First-principles data

Within DFT-PBEsol, Hf<sub>0.5</sub>Zr<sub>0.5</sub>O<sub>2</sub> with the monoclinic P21/c structure, Sc acceptors on 6.25% of the cation sublattice, O-site vacancies (1.56%) providing charge compensation (clamped to the polar phase's (111) plane at +1% biaxial strain, in its own lowest orientation, one quasi-random Hf15Zr15Sc2O63 cell) (remark: not checked against measurements) is found to have an energy relative to the polar o-phase (Pca2_1) film of 20.8 meV per formula unit.

tetragonal-phase ZrO<sub>2</sub> with space group P42/nmc (clamped to the polar phase's (001) plane at +2% biaxial strain, in its own lowest orientation) was studied in DFT-r2SCAN (remark: the same calculation in r2SCAN+rVV10 missed its lab check; the tetragonal cell is distorted, and is tetragonal only on average), where its energy relative to the polar o-phase (Pca2_1) film equals -30.3 meV per formula unit.